DFT results

* B6As5Sb (Pm), -1% biaxial strain in the (100) plane: PET-OMat-S (machine-learned potential) atomic volume 14.5 Å³ per atom
* Mn3Al5 (Cmmm), +1.5% biaxial strain in the (001) plane: DFT (PBEsol) longest Mn bond length in the first coordination shell 2.760 Å, lattice strain perpendicular to the (001) planes -1.266 %
* Sr4Ag3Sn (Pmm2): DFT-LDA (remark: doubtful: it includes the strain energy of another functional's geometry) formation energy -0.39 eV per atom
* CsAgCdSe2 (I-4m2): rev-vdW-DF2 onset of the high-absorption region (α ≥ 10/μm) 2.135 eV, reflectance R at λ = 589 nm 23.93 %, 589 nm refractive index 2.829, extinction coefficient at 589 nm 0.462, 193 nm refractive index 1.570, extinction coefficient at 193 nm 2.054
* SrIr2P2 (I4/mmm), -3% uniaxial strain along [110]: optB88-vdW N(E) within ~0.2 eV of E_F 0.401 states/eV per atom
* InGaAl3Sb5 (Cm), +1.6% biaxial strain in the (001) plane, other dimensions held: DFT-LDA computed energy band gap 0.30 eV
* Fe2RuNi2Cu (C2), spins parallel: DFT (PBEsol) magnetic moment per atom 0.77 Bohr magnetons per atom
* In2Al2NP3 (P3m1): LAK formation energy -0.34 eV per atom
* Ru5Co7 (P3m1): r2SCAN meta-GGA N(E) within ~0.4 eV of E_F 1.004 states/eV per atom, spin polarisation of the electronic states near the Fermi level -28.87 %, maximum atom-resolved spin moment 1.900 μ_B
* Cd2Mn2SeTe3 (P3m1): PBEsol+SOC magnetic moment per atom 1.25 Bohr magnetons per atom
* BaMgCu2P2 (P-3m1), +3% biaxial strain in the (10-10) plane, other dimensions held: r2SCAN meta-GGA mean nearest-neighbour distance 2.591 Å, minimum distance from Cu to its nearest neighbors 2.370 Å, longest Cu bond length in the first coordination shell 2.409 Å
* ZnMnGe (P4/nmm): DFT (PBEsol) (remark: not the ground state) atomic volume 14.1 Å³ per atom
* Zn3STe2 (C222), -2.25% biaxial strain in the (001) plane: DFT (PBEsol) energy difference ΔE with respect to the unstrained lattice 7.174 meV/atom, average in-plane stress (tensile positive) -2.369 GPa
* rhombohedral BiFeO3 (R3c), +1.8% shear strain between [0001] and [11-20]: LC-ωPBE magnetic moment per atom 0.00 Bohr magnetons per atom; vs lab value: BiFeO3 (perovskite): saturation moment per atom = 0.01 μB (in a saturating field, 5 K, weak ferromagnetism of canted antiferromagnet, epitaxial film, SQUID magnetometry)
* Mn2SbBi (R-3m): HSE06 hybrid DFT N(E) within ~0.2 eV of E_F 0.257 states/eV per atom, spin polarisation of the electronic states near the Fermi level 55.41 %, maximum atom-resolved spin moment 4.464 μ_B
* Sn3Mg2SeTe4 (R3m): PET-MAD-S 1.6 (machine-learned potential) (remark: without LO-TO splitting) highest Γ-point phonon frequency 246 cm-1
* β-V2O5 (P21/m), +2% biaxial strain in the (001) plane: rev-vdW-DF2 hole effective mass (harmonic mean over directions) 2.313 m_e, energy difference ΔE with respect to the unstrained lattice 6.673 meV/atom, average in-plane stress (tensile positive) 4.677 GPa
* HfCrAl6 (P4/mmm): PET-OMat-S (machine-learned potential) atomic volume 15.9 Å³ per atom
* NbMo5Ir2 (P-4m2): HSE06 hybrid DFT computed energy band gap 0.00 eV
* rutile VO2, -2.25% uniaxial strain along [110]: HSE12 magnetic moment per atom 0.33 Bohr magnetons per atom
* Sn3Ge3Se5Te (P4mm), +0.8% biaxial strain in the (001) plane: r2SCAN meta-GGA computed lowest direct band-gap energy E_dir 0.488 eV
* Fe6PtNi (Fm-3m), +2.25% biaxial strain in the (110) plane, other dimensions held: DFT (PBEsol) computed energy band gap 0.00 eV
* SrCaIrAuIn4 (P1), +2% biaxial strain in the (001) plane: N12 N(E) within ~0.4 eV of E_F 0.492 states/eV per atom
* V4Mo3Ni (P4/mmm): r2SCAN meta-GGA reflectance R at λ = 589 nm 60.83 %, 589 nm refractive index 3.490, extinction coefficient at 589 nm 3.935, 193 nm refractive index 0.777, extinction coefficient at 193 nm 2.776
* Cd2ZnSSe2 (Cmc21), +1.2% uniaxial strain along [100]: mBJ hole effective mass (harmonic mean over directions) 0.496 m_e
* Ir2Pd2CoNi3Si4 (Amm2): DFT (PBEsol) computed energy band gap 0.00 eV
* HfVS2Se2 (P-3m1): r2SCAN+rVV10 elastic stiffness c13 9.11 GPa, elastic stiffness c33 38.85 GPa, elastic stiffness c44 13.54 GPa, maximum atom-resolved spin moment 1.361 μ_B, ν (Hill average) 0.301
* InAl5AsSb5 (P3m1): WC (remark: doubtful: it includes the strain energy of another functional's geometry) formation energy -0.16 eV per atom
* Zr2PtCo3Si4 (P-4m2): DFT (PBEsol) atomic volume 13.7 Å³ per atom
* Ru4Ni3 (I4/mmm): PET-OMat-S (machine-learned potential) compression modulus 241 GPa
* Au2NiSn (R3m): r2SCAN meta-GGA N(E) within ~0.2 eV of E_F 0.521 states/eV per atom, average band velocity magnitude at E_F 6.497 10⁵ m/s
* TlYbF3 (Pm-3m): SevenNet-l3i5 (machine-learned potential) modulus of rigidity (Hill average) 29.50 GPa, Young's modulus E in the Hill approximation 75.24 GPa, elastic stiffness c11 119.5 GPa, elastic stiffness c12 23.87 GPa, elastic stiffness c44 21.14 GPa, ν (Hill average) 0.275